{"formula": "AuBa2O6Sc", "sg": "Fm-3m", "case": "keeping the Ba2YAuO6 lattice", "xc": "AM05", "theoretical VBM–CBM gap [eV]": 1.06}